{"compound": "rutile-type SiO2", "method": "DFT (PBE)", "structural energy difference relative to the C2 form [meV atom⁻¹]": 155.2}